DFT results

With HISS, we obtain for an O vacancy near the interface of SiO2 on the polar faces of 4H-SiC (model 3) (0.6 Å into the amorphous SiO2 from interface 2, the C face, (000-1), of 4H-SiC against SiO2, at a site bonded to 1 C + 1 Si) (remark: one site in one model; one charge is only metastable; not converged with the cell's size; the same calculation in HSE06 missed its lab check) a transition level above valence band of 4H-SiC (+2/+1) of -0.32 eV, a transition level above valence band of 4H-SiC (+2/0) of -0.88 eV and a transition level above valence band of 4H-SiC (+1/0) of -1.44 eV.